r²SCAN-D4//ωB97X-D3(BJ) predicts that gaseous MnCp(CO)(SMe2)⁺ (sextet, cation of: carbonyl(cyclopentadienyl)(dimethyl sulfide)manganese) (remark: a ground state's spin is unsure) has a quartet-state electronic energy with respect to the sextet state of -0.39 eV.